Simulation summary

Crystal & Symmetry & System & Method & Remark & Result \\
\hline
C$_{20}$H$_{14}$F$_4$O$_4$ & No. 2 & - & rVV10 & - & lowest optical phonon frequency at Γ (imaginary shown as negative) 34.39 cm⁻¹ \\
Pt$_2$Tl$_3$ & No. 164 & - & HSE06 & - & lowest optical phonon frequency at Γ (imaginary shown as negative) 55.66 cm⁻¹ \\
KAg2TlSe2 & P-3m1 & - & PBEsol & - & lowest optical phonon frequency at Γ (imaginary shown as negative) 45.40 cm⁻¹ \\
Ni$_4$Rh$_5$Cu & No. 123 & - & PBEsol & - & lowest optical phonon frequency at Γ (imaginary shown as negative) 64.79 cm⁻¹ \\
InGa5P6 & Pmm2 & - & PBEsol & - & lowest optical phonon frequency at Γ (imaginary shown as negative) 62.75 cm⁻¹ \\
Hg$_2$Zn$_3$STe$_4$ & No. 160 & - & Stillinger-Weber (force field) & - & lowest optical phonon frequency at Γ (imaginary shown as negative) 26.44 cm⁻¹ \\
Rb2Hg3Ti2S8 & P-1 & - & PBEsol & - & lowest optical phonon frequency at Γ (imaginary shown as negative) 24.15 cm⁻¹; average high-frequency dielectric constant 6.055; long-wavelength index of refraction (isotropic average) 2.461 \\
PtAuAs$_2$ & No. 164 & - & PBEsol & - & lowest optical phonon frequency at Γ (imaginary shown as negative) 29.74 cm⁻¹ \\
Ir$_2$TiCuAl$_2$ & No. 99 & - & PET-OMat-S (machine-learned potential) & - & lowest optical phonon frequency at Γ (imaginary shown as negative) 48.45 cm⁻¹ \\
Co$_2$Ni$_2$AgAl$_5$ & No. 10 & - & SevenNet-l3i5 (machine-learned potential) & - & lowest optical phonon frequency at Γ (imaginary shown as negative) 76.93 cm⁻¹ \\
Ti$_4$TaCrGe$_4$ & No. 156 & - & PET-OMat-S (machine-learned potential) & - & lowest optical phonon frequency at Γ (imaginary shown as negative) -63.70 cm⁻¹ \\
PdFe$_4$ & No. 12 & - & EAM (force field) & - & lowest optical phonon frequency at Γ (imaginary shown as negative) 160.2 cm⁻¹ \\
Eu$_4$MgZn$_3$Ge$_4$ & No. 44 & - & SevenNet-0 (machine-learned potential) & - & lowest optical phonon frequency at Γ (imaginary shown as negative) -56.86 cm⁻¹ \\
AlMnSb$_2$O$_8$ & No. 65 & - & PET-OMat-S (machine-learned potential) & - & lowest optical phonon frequency at Γ (imaginary shown as negative) 103.0 cm⁻¹ \\
Sc$_3$Au$_2$Zn$_2$In$_2$ & No. 8 & - & SevenNet-0 (machine-learned potential) & - & lowest optical phonon frequency at Γ (imaginary shown as negative) 28.98 cm⁻¹ \\
MgLa2SiSe6 & R-3 & - & SevenNet-0 (machine-learned potential) & - & lowest optical phonon frequency at Γ (imaginary shown as negative) 60.00 cm⁻¹ \\
NbMo & No. 221 & -1% uniaxial strain along [110] & PBEsol & - & lowest optical phonon frequency at Γ (imaginary shown as negative) 256.5 cm⁻¹ \\
PtCuSn$_6$ & No. 148 & - & PBEsol & - & lowest optical phonon frequency at Γ (imaginary shown as negative) 37.03 cm⁻¹ \\
VFe$_2$ & No. 139 & - & SevenNet-0 (machine-learned potential) & - & lowest optical phonon frequency at Γ (imaginary shown as negative) 170.3 cm⁻¹ \\
Sc6Ru3Pd2 & Immm & - & PBEsol & - & lowest optical phonon frequency at Γ (imaginary shown as negative) 95.87 cm⁻¹ \\
In$_2$AlSe$_4$ & No. 82 & - & PET-OMat-S (machine-learned potential) & - & lowest optical phonon frequency at Γ (imaginary shown as negative) 51.15 cm⁻¹ \\
CsSrH$_3$ & No. 221 & +1% uniaxial strain along [001] & PBEsol & - & lowest optical phonon frequency at Γ (imaginary shown as negative) 62.49 cm⁻¹; average high-frequency dielectric constant 3.435; long-wavelength index of refraction (isotropic average) 1.853; Δn (n$_e$ − n$_o$) 0.002 \\
Mn$_7$S$_2$Te$_5$ & No. 160 & - & MACE-MPA-0 (machine-learned potential) & - & lowest optical phonon frequency at Γ (imaginary shown as negative) 20.19 cm⁻¹ \\
ordered PbS$_{0.25}$Se$_{0.75}$ & No. 65 & - & PET-OMAD-S (machine-learned potential) & - & lowest optical phonon frequency at Γ (imaginary shown as negative) 25.58 cm⁻¹ \\
BaMgAgGa$_2$ & No. 22 & - & PET-OMat-S (machine-learned potential) & - & lowest optical phonon frequency at Γ (imaginary shown as negative) 35.78 cm⁻¹ \\
BaRhSO6 & P312 & - & MACE-MPA-0 (machine-learned potential) & - & lowest optical phonon frequency at Γ (imaginary shown as negative) 91.04 cm⁻¹ \\
BaSr$_4$La$_4$ & No. 139 & - & PBEsol & - & lowest optical phonon frequency at Γ (imaginary shown as negative) 52.61 cm⁻¹ \\
CaNi$_4$In$_2$Sn & No. 166 & - & HSE06 & - & lowest optical phonon frequency at Γ (imaginary shown as negative) 68.55 cm⁻¹ \\
Ni$_6$PtPd & No. 8 & - & EAM (force field) & - & lowest optical phonon frequency at Γ (imaginary shown as negative) 68.65 cm⁻¹ \\
Zr$_2$PdS$_6$ & No. 2 & - & SevenNet-0+D3(BJ) (machine-learned potential) & doubtful: it relaxed to a cell whose proportions differ from the given one's by over 8% & lowest optical phonon frequency at Γ (imaginary shown as negative) 70.28 cm⁻¹ \\
Cd$_3$Zn$_4$S$_3$Te$_4$ & No. 160 & - & Stillinger-Weber (force field) & - & lowest optical phonon frequency at Γ (imaginary shown as negative) 27.82 cm⁻¹ \\
Ta$_2$Co$_3$NiSi$_6$ & No. 160 & - & MACE-MPA-0 (machine-learned potential) & - & lowest optical phonon frequency at Γ (imaginary shown as negative) 63.43 cm⁻¹ \\